Simulation summary

(110)-oriented MgNbCo2 surface (#123), 6.4 Å slab by r2SCAN (remark: doubtful) -> work function Φ 4.32 eV
Hf2Ti2SnS10, Cl substituting for S (next to 1 Sn and 2 Ti) in a sheet, 1 in 30 by r2SCAN -> lattice parameter a 3.577 Å, b-axis lattice constant 31.14 Å, vertical distance between the top and bottom atoms 3.019 Å, avg. dopant–NN distance (3 neighbors) 2.693 Å, relative variation of the area per atom 0.295 %